Calculated properties

When the reaction S-S + CH3OH → S-OCH3 + H-S of one molecule with one S-S bond in a-GeS₂ (at one 2.06 Å bond picked for a low transition state, with the attacked S bonded to 1 S and 1 Ge, and the leaving S to 1 S and 1 Ge at an angle of 100° to the bond, with the molecule beside it, before it reacts) is calculated with r2SCAN+rVV10 (remark: a learned potential made the glass), the distance between the attacked and leaving S atoms is 2.06 angstrom, the S–O distance (attacked atom to the molecule's O) is 6.63 angstrom, the d(O_molecule–H_transferred) is 0.97 angstrom and the distance of the transferred hydrogen atom from the leaving sulfur atom is 6.79 angstrom.